r2SCAN run on ZnCu₂SiTe₂Se₂ in #5 finished: αe = 0.140, electron polaron binding energy Ep = 3.8 meV, polaron-renormalized electron effective mass = 0.12 mₑ, hole Fröhlich coupling constant = 0.308, polaron binding energy for holes = 8.4 meV, polaron-renormalized hole effective mass = 0.60 mₑ